Simulation summary

Q: What does HSE06 give for Si2As2Te in Imm2?
A: The calculated VBM–CBM gap is 0.5 eV.